DFT results

HfTi7C2N2 (Pmm2) | HSE06 | density of electronic states g(E) within roughly 0.4 eV on either side of the Fermi level 0.392 states/eV per atom